Simulation summary

With RPBE//rev-vdW-DF2, we obtain for the reaction TiI4(g) + 5 SiH4(g) → TiSi2(s) + 3 SiH3I(g) + 11/2 H2(g) + 1/2 I2(g) (remark: this method missed its lab check, putting depositions too far uphill) a ΔE_elec of reaction of 1.00 eV, a reaction free energy ΔG(T = 200 °C, pi = 1 bar for each gas) of -0.70 eV, a reaction free energy ΔG(T = 300 °C, pi = 1 bar for each gas) of -1.02 eV and a reaction free energy ΔG(T = 400 °C, pi = 1 bar for each gas) of -1.35 eV.

Calculations on the surface reaction Hf(NH)Br4(ads) → Hf(HBr)NBr3(ads) on HfN(100) with Hf/N termination with r2SCAN+rVV10//rev-vdW-DF2 (remark: this method puts whole depositions too far uphill) yield a ΔrE for separately adsorbed species of 2.39 eV.

Calculations on Ga–O bond scission in Ga(OH)2(H2O)-OGa(OH)2(H2O), a molecular model of Ga2O3, via acidic hydrolysis with H3O⁺ in water (reactants plus 3 explicit H2O, etchant conc. 1 M, hydrolysis route) with PBE0-D3(BJ)/SMD//B3LYP-D4 (remark: this method missed its lab check; the metal has fewer neighbors than in many solids, so may react far more easily than its film; the metal may hold too few waters; ωB97M-V's barriers on metals are below measured ones; forms with a further bridge, which can be much lower, were left out) yield a Gibbs energy of activation at 25 °C taken as the largest increase from the reactants or any preceding minimum of 32.5 kJ/mol and a base-10 logarithm of the per-bond Eyring rate in s⁻¹ at 25 °C and an etchant concentration of 1 mol L⁻¹ of 7.1.

With ωB97M-V/SMD//B3LYP-D4, we obtain for the wet-etch step in which H3PO4 in water breaks the Si-N bond of the SiCN cluster model SiF3-NHCH3 (3 additional explicit water molecules, 1 M etchant, associative mechanism) (remark: this method missed its lab check) a Gibbs free energy change from the separated reactants to the fourth intermediate (an adduct) at 25 °C of -62.1 kJ/mol, a Gibbs free energy of the fifth transition state (Si–N bond cleavage) relative to the separated reactants at 25 °C of -0.9 kJ/mol and a ΔG(separated reactants → product complex) at 25 °C of -93.5 kJ/mol.

Calculations on water attack facilitated by H3PO4(aq) on the SiN_x model cluster Si(NHSiH3)2F-NHSiH3 with rupture of the Si–N bond (3 additional explicit water molecules, 1 M etchant, associative mechanism) with LC-ωPBE-D3(BJ)/SMD//B3LYP-D4 (remark: this method missed its lab check; the change with temperature is unreliable; ωB97M-V's Si-N barriers are far below those from measured etch rates) yield a base-10 logarithm of the per-bond Eyring rate in s⁻¹ at 80 °C and an etchant concentration of 1 mol L⁻¹ of 2.5.

Calculations on an O atom (bonded to 1 In and 2 Zn; to 2 In and 2 Zn without the defect; 2.81 Å from the defect) at an O vacancy holding two H (charge +2; as one H on metal and a hydroxyl; the missing O was bonded to 2 In and 2 Zn; nearest metals In at 1.9 Å, Zn at 2.1 Å, Zn at 2.2 Å, Ga at 3.1 Å and In at 3.2 Å) in amorphous In-Ga-Zn oxide (In:Ga:Zn = 1:1:4) with r²SCAN (remark: such values missed their lab check; a learned potential made the glass) yield a ¹⁷O NMR quadrupolar coupling parameter C_Q of 3.79 MHz and an electric-field-gradient (EFG) asymmetry η of 0.79.

With HSE06 on r2SCAN geometries, we obtain for an O atom (neighbours Ga at 1.91 Å (which has 4 O), Ga at 1.97 Å (4 O), Ga at 2.09 Å (5 O), Zn at 2.25 Å (4 O); 2.0 Å from the defect) at an O vacancy (charge +2; the missing O was bonded to 2 Ga and 1 Zn; nearest metals Zn at 1.9 Å, Ga at 1.9 Å, Ga at 3.0 Å, Zn at 3.3 Å and Ga at 3.5 Å) in amorphous Ga-Zn-O with Ga:Zn = 2:1 (remark: such values missed their lab check; a learned potential made the glass) a ¹⁷O NMR quadrupolar coupling parameter C_Q of -3.07 MHz and an electric-field-gradient (EFG) asymmetry η of 0.34.

Calculations on the reaction Cu(hfac)(cod)* → Cu(hfac)* + cod* on Al-terminated θ-CuAl2(001) precovered with 3.8 CH3 per nm² (1.83 nm² cell, cod: 1,5-cyclooctadiene, hfac: hexafluoroacetylacetonate) with optB88-vdW//rev-vdW-DF2 (remark: the same calculation in rev-vdW-DF2 missed its lab check on clean surfaces' barriers; the saddle has no imaginary mode on a rigid slab; the surface itself rearranges; the search may have missed a lower arrangement of the layer; further bonds break past the saddle) yield an energy of the activated complex relative to the reactant in the gas phase of -2.93 eV.

With rev-vdW-DF2, we obtain for the band of the C-H stretch of CH3 bonded to N (the 2nd highest in wavenumber of 3 such; one mode per cell) at the reacting site after the step Ti(NMe2)4 → Ti(NMe2)3* + NMe2* on p(2×2)-O on Ru(0001) at a quarter monolayer in hcp hollows (1.0 nm² surface cell) (remark: such values missed their lab check in r2SCAN+rVV10; the product may have lower forms) a harmonic frequency of 2668 cm-1.

With PW6B95-D3(BJ)//ωB97X-D3(BJ), we obtain for the gas-phase reaction of RhH(PF3)3 with NH3 giving the oxidative-addition product RhH2(NH2)(PF3)3 (remark: the same calculation in ωB97M-V missed its lab check on transition metals' reaction enthalpies; a species has a lower, rearranged form; a species is a high-lying triplet, not what would really form) a molar reaction enthalpy ΔrH at T = 298 K of 268.6 kJ/mol.

Calculations on Al(Y)-N(O) in C-type Y2O3 (C1-symmetric defect with net charge +2) with PBEsol at r2SCAN's lattice yield a nitrogen–oxygen bond distance in the defect center of 1.399 Å and a mean Al–O distance (defect Al to 3 O neighbours) of 1.821 Å.

With transition-state theory on HSE06-D3(BJ)//r2SCAN+rVV10 with a CCSD(T) cluster correction, we obtain for the etch step (*Si)2(*SiBr)SiBr + MeOH(g) → (*Si)2(*SiBr)Si(OCH3) + HBr(g) (MeOH replacing Br) on Si(100)-(2×1):Br with one Br per dimer atom (cell area 1.18 nm²) (remark: r2SCAN+rVV10 missed its lab check on barriers) a log₁₀ of the barrier-crossing rate (s⁻¹ per free site) from the gas phase at 25 °C and 1 Torr of -11.9, a log₁₀ of the barrier-crossing rate (s⁻¹ per free site) from the gas phase at 250 °C and 1 Torr of -6.6, a log₁₀ of the barrier-crossing rate (s⁻¹ per free site) from the gas phase at 600 °C and 1 Torr of -3.6, a base-10 logarithm of the first-order rate constant in s⁻¹ for reaction of the adsorbed reactant at 25 °C of -5.4 and a base-10 logarithm of the first-order rate constant in s⁻¹ for reaction of the adsorbed reactant at 250 °C of 1.1.